Simulation summary

| compound | space group | system | functional | remark | result |
|---|---|---|---|---|---|
| Hf3Si2 | No. 127 | ruthenium dopant on a hafnium site (Ru_Hf) (4-fold site), 1 of 24 replaced | vdW-DF-C09 | doubtful: it includes the strain energy of another functional's geometry | energy of substitution 0.44 eV |
| Si2CN4 | No. 41 | platinum dopant on a silicon site (Pt_Si), Pt doping level: 12.5% | DFT-HSE06 | - | calculated widest DOS gap near the Fermi level EF 1.650 eV; calculated occupied-unoccupied gap 1.650 eV |
| In5NP4 | No. 82 | - | DFT-HSE06 | - | calculated widest DOS gap near the Fermi level EF 0.931 eV; calculated occupied-unoccupied gap 0.931 eV |
| Zr2PdSi2 | No. 71 | - | HSEsol | - | density of states within about 0.4 eV of the Fermi energy 0.458 states/eV per atom |
| ZrSn4S4Se6 | No. 156 | antimony dopant on a selenium site (Sb_Se) (site 4 of 6), 1 of 18 replaced | rVV10 | doubtful: the moment doesn't fit the electron count, so bands are partly filled on this k-mesh | calculated occupied-unoccupied gap 0.000 eV |
| BaCa2MgSi2O8 | No. 147 | gallium dopant on a silicon site (Ga_Si), 1 of 6 replaced | DFT-r2SCAN | - | cell parameter a 5.447 Å; unit cell dimension c 6.856 Å; mean distance between the dopant and its 4 nearest neighbours 1.819 Å; relative change in volume per atom 1.633 % |
| Li6PO5Br | No. 216 | neutral vacant phosphorus site (Va_P), calculated in a cell of 52 atoms | PBEsol+D3(BJ) | - | calculated widest DOS gap near the Fermi level EF 3.875 eV; calculated occupied-unoccupied gap 0.000 eV |
| HfTaNb | No. 156 | (11-20) slab, 7.0 Å thick film | DFT-HSE06 | - | vacuum work function 4.72 eV |
| MgYPdAg | No. 216 | - | DFT (LDA) | - | calculated VBM–CBM gap 0.00 eV |
| MnCoGa | No. 107 | (110) slab, 4.2 Å thick film | DFT-PBEsol | - | magnetic moment per atom 1.39 Bohr magnetons per atom |
| Sc4TaP4N | No. 71 | - | MACE-MPA-0 (machine-learned potential) | doubtful: the cell and its end members may not have kept one structure | E_mix (ref. Sc4TaN5 and Sc4TaP5, both Immm) 156.5 meV/atom |
| Ca5Ir3S6O6 | No. 189 | - | DFT-HSE06 | doubtful | E_mix (ref. Ca5Ir3O12 and Ca5Ir3S12, both P-62m) 245.0 meV/atom |
| Bi2Sb2Ga2Te9 | No. 12 | 2D sheet, 2-layer-thick film | rVV10 | - | cleavage energy Ecl 0.45 J/m^2 |
| Ni7Sn | No. 225 | - | DFT (LDA) | - | density of states within about 0.4 eV of the Fermi energy 1.460 states/eV per atom; electron spin polarization in an energy window around EF -26.87 %; max. atomic spin moment ms 0.442 μ_B |
| Fe6Pt5Ni | Immm | (001) surface, 16.9 Å film | DFT-PBEsol | - | surface energy γ 2.46 J/m^2 |
| Ba2Sr4N3H3 | No. 12 | - | DFT-HSE06 | - | Debye characteristic temperature from elastic data 267.7 K |
| WCr5 | No. 12 | (100) slab, 8.6 Å thick film | HSE12s | - | calculated VBM–CBM gap 0.00 eV |
| VRuCoSi3 | R3m | Cu substituting for Ru, 1 in 4 | DFT (LDA) | doubtful: it includes the strain energy of another functional's geometry | energy of substitution 0.50 eV |
| CaTlBr3 | - | 2D sheet | DFT-PBEsol | - | EA 2.60 eV |
| A15 Nb3Ga | No. 223 | - | DFT (LDA) | doubtful: it includes the strain energy of another functional's geometry | ΔHf -0.19 eV atom⁻¹ |
| Ta4FeRh | No. 124 | (101) slab, 7.8 Å thick film | r2SCAN-L | - | vacuum work function 4.28 eV |
| CuP4 | No. 14 | - | MACE-MPA-0 (machine-learned potential) | - | ΔHf -0.07 eV atom⁻¹ |
| YAu | No. 63 | (100) slab, 7.4 Å thick film | DFT-r2SCAN | - | surface energy γ 1.21 J/m^2 |
| zircon-type ScVO4 | - | (110) slab, 9.6 Å thick film | vdW-DF3-opt2 | - | ionization energy 7.97 eV |
| Pd3Si | No. 82 | silver dopant on a palladium site (Ag_Pd) (14-fold site), Ag doping level: 4.17% | DFT-r2SCAN | - | density of states within about 0.4 eV of the Fermi energy 0.392 states/eV per atom |
| PtNi4CuAl4 | Amm2 | - | DFT-PBEsol | - | Debye characteristic temperature from elastic data 399.4 K |
| ZrNiAuAl | No. 164 | (10-10) slab, 11.0 Å thick film | DFT-HSE06 | doubtful: it includes the strain energy of another functional's geometry | surface energy γ 2.15 J/m^2 |
| MnCO3 | No. 13 | neutral vacant carbon site (Va_C), calculated in a cell of 40 atoms | DFT-r2SCAN | not the ground state | average outward relaxation of the first-neighbor shell around the defect 0.363 Å; largest host-atom relaxation distance 0.436 Å |
| In3Ga5P7As | No. 8 | neutral phosphorus-on-gallium antisite defect (P_Ga) (site 2 of 5), calculated in a cell of 32 atoms | DFT-r2SCAN | - | calculated occupied-unoccupied gap 0.000 eV |
| SrMgSn | No. 62 | (100) slab, 8.1 Å thick film | DFT (LDA) | - | vacuum work function 4.14 eV |
| Mo4ReS8Se2 | Cm | sheet, 1 layer | r2SCAN+D3(BJ)+SOC | doubtful: it includes the strain energy of another functional's geometry | ΔHf -0.79 eV atom⁻¹ |
| Sr2Cu | No. 140 | (101) slab, 12.9 Å thick film | r2SCAN+SOC | - | density of states within about 0.2 eV of the Fermi energy 0.744 states/eV per atom |